At the r²SCAN level, Li5Mn4Ga5CrTe15 [Cm, No. 8] shows a modulus of rigidity of 8 GPa and an elastic modulus of 21 GPa.
According to r²SCAN, the (211) face of chalcopyrite GaAlP2 has a surface energy σ of 1.17 J/m^2.
At the r²SCAN level, AgGaSi2P4 [Pc, No. 7] shows a r2SCAN λ_ep at a hole doping of 0.1 h⁺/atom of 0.59, a r2SCAN ω_ln for hole doping of 0.1 per atom of 15.4 meV, a r2SCAN-based critical temperature for superconductivity in anisotropic theory under p-type doping of 0.1 holes per atom of 3.3 K and a superconducting critical temperature T_c at a hole concentration of 0.1 per atom in r2SCAN of 3.2 K.
According to r²SCAN+U, V2Mo2O11 [C2] has a bulk modulus B of 82 GPa.
At the r²SCAN+rVV10 level, TlBa2F7 [P2_1/c, No. 14] shows a modulus of rigidity of 28 GPa and an elastic modulus of 73 GPa.
At the r²SCAN level, the (100) face of BaAg4Al4 [I422, No. 97] shows a surface energy σ of 0.87 J/m^2.
At the r²SCAN level, AlAsO4 [Cmmm, No. 65] (temperature: 300, grain: 20) shows a lattice contribution to the c-axis thermal conductivity at room temperature from Boltzmann transport theory at the r2SCAN level of 69.14 W/mK.
At the HSE06 level, cubic LiRhO2 shows a hole Fermi surface complexity factor (HSE06) of 4.1, a smallest principal hole effective mass (HSE06) of 4.87 m_0, a HSE06-calculated hole mass m_h along the highest-mass direction of 4.87 m_0, a smallest HSE06-calculated vertical energy distance from the hole band to the next band near the VB edge of 0.00 eV, an assured N_v*K* for holes (HSE06) of 4.1 and an assured DOS mass m_d* for holes from HSE06 of 10.47 m_0.
According to an independent-particle absorption spectrum (r²SCAN, shifted to HSE06's gap), Tl2TaNbO6 [Imma, No. 74] has a calculated absorption onset offset E_onset − E_g of 0.98 eV, a refractive-index anisotropy at 589 nm of 0.025 and a RI at 589 nm of 2.88.
At the r²SCAN level, the (112) face of Ni9Pt [I4/mmm, No. 139] shows a work function of 4.62 eV.
According to r²SCAN, thiospinel CuTi2S4 has a modulus of rigidity of 41 GPa and an elastic modulus of 108 GPa.
According to r²SCAN+rVV10, TaAs2S2 [R-3m, No. 166] has a volume per atom of 21.6 A^3/atom.